[rev-vdW-DF2//r2SCAN+rVV10] NH-covered TiN(111) with one group on every site that the next nitrogen layer would occupy, reaction N-H* + MoF6 → N-MoF5* + HF, 0.93 nm² cell (remark: not checked against measurements): energy of the adsorbed products relative to the separated reactants = -1.52 eV, ΔEr for non-interacting reactants going to non-interacting products = -0.99 eV, by-product desorption energy = 0.52 eV
[transition-state theory on HSE06-D3(BJ)//r2SCAN+rVV10] a-SiO2 with a surface OH coverage of 4.1 per nm², H2 adsorbed on a full inhibitor layer of octylphosphonic acid (bound by OctPO3H2 + OH* → PC8H18O3* + H2O; 4.1 per nm²), 1.45 nm² cell, gas at 10 Pa (remark: r2SCAN+rVV10 missed its lab check on layers' densities and losses; one patch of a glass that a learned potential made; the reference surface relaxed to a lower form; the slab has a lower form): log₁₀ of the equilibrium fractional surface coverage of the undissociated molecule at 250 °C, reactions excluded = -8.5
[r2SCAN+rVV10] hydroxylated m-HfO2(-111) (2.3 terminal OH/nm², 2.3 bridging OH/nm²), Mo(CO)6 adsorbed, 1.31 nm² cell (remark: not checked against measurements): energy of molecular adsorption, with negative values meaning bound = -0.94 eV
[r2SCAN+rVV10] clean (110) surface of tantalum, reaction Ru(EtCp)2 → C14H17Ru* + H* (by C-H scission; Ru(EtCp)2 = bis(ethylcyclopentadienyl)ruthenium), 1.23 nm² cell: C–H separation at the saddle point for the bond that breaks = 1.50 Å, minimum possible magnitude of the transition state's imaginary frequency = 1101 cm^-1
[transition-state theory on optB88-vdW//r2SCAN+rVV10] clean (110) surface of tungsten, reaction Zr(NMe2)4 → C8H23N4Zr* + H* (by C-H scission; Zr(NMe2)4 = tetrakis(dimethylamido)zirconium) at a full inhibitor layer of butanethiol (bound by BuSH → C4H9S* + ½ H2; 6.1 per nm²), less one molecule per cell,, 1.48 nm² cell, gas at 10 Pa (remark: not checked against measurements; from a constrained structure, not a true saddle; the reference layer relaxed to a lower form; with estimated vibrations): activation energy for reaction out of the adsorbed state from the Arrhenius equation at 250 °C = 4.15 eV, log10 k_fwd (k_fwd in s⁻¹, adsorbed reactant) at 250 °C = -32.0, log10 of the reactive sticking coefficient at 250 °C = -43.4
[transition-state theory on ωB97M-V//r2SCAN+rVV10] amorphous Al2O3 with 7.2 OH per nm², carrying the product of O-H* + Ru(C6H6)(chd) → O-Ru(C6H6)(chd·H)*, reaction Ru(C6H6)(chd·H)* + H2 → RuH(C6H6)* + chd·H2, 1.11 nm² cell, gas at 10 Pa (remark: not checked against measurements; a higher saddle may lie on the way; a lower path may exist; one patch of a glass that a learned potential made; the slab has a lower form): log10 k_fwd (k_fwd in s⁻¹, adsorbed reactant) at 250 °C = 2.8
[transition-state theory on optB88-vdW//r2SCAN+rVV10] bare Cu(111), reaction Hf(NMe2)4 → Hf(NMe2)3* + NMe2* (Hf(NMe2)4 = tetrakis(dimethylamido)hafnium) at a full inhibitor layer of octylphosphonic acid (bound by OctPO3H2 → PC8H18O3* + ½ H2; 5.4 per nm²), 1.48 nm² cell, gas at 10 Pa (remark: not checked against measurements; a surface atom is drawn up, over an unknown barrier; from a constrained structure, not a true saddle; its electronic state is in doubt; the inhibitors move aside, over an unknown barrier; with estimated vibrations): activation energy for reaction out of the adsorbed state from the Arrhenius equation at 250 °C = 4.33 eV, log10 k_fwd (k_fwd in s⁻¹, adsorbed reactant) at 250 °C = -31.8, log10 of the reactive sticking coefficient at 250 °C = -44.8
[HSE06-D3(BJ)//r2SCAN+rVV10] amorphous Si3N4 with 4.3 NH2 and 4.3 NH per nm², carrying the product of N-H* + Ru(cymene)(chd) → N-Ru(cymene)(chd·H)*, H2 adsorbed, 1.16 nm² cell (remark: not checked against measurements; one patch of a glass that a learned potential made; the reference surface relaxed to a lower form; the slab has a lower form): energy of molecular adsorption, with negative values meaning bound = -0.14 eV
[transition-state theory on optB88-vdW//r2SCAN+rVV10] bare Ru(0001), reaction C5H9O2* + H2 → tBuCOOH + H* at a full inhibitor layer of pivalic acid (bound by tBuCOOH → C5H9O2* + ½ H2; 3.8 per nm²), 1.57 nm² cell, gas at 10 Pa (remark: r2SCAN+rVV10 missed its lab check on layers' densities and losses; a bond of the adsorbed molecule is much longer than in the gas; the loss may only thin the layer): log10(net TOF / s⁻¹) at 150 °C, without competing reactions = -2.8, log10(net TOF / s⁻¹) at 250 °C, without competing reactions = -0.6, log10(net TOF / s⁻¹) at 350 °C, without competing reactions = 0.5, log10(net TOF / s⁻¹) at 450 °C, without competing reactions = 1.0
[r2SCAN+rVV10] bare Mo(110), reaction MoF6 → MoF4* + F* + F* at a full inhibitor layer of acetic acid (bound by AcOH → C2H3O* + O* + ½ H2; 3.9 per nm²), 1.54 nm² cell (remark: not checked against measurements): energy of the adsorbed products relative to the separated reactants = -2.13 eV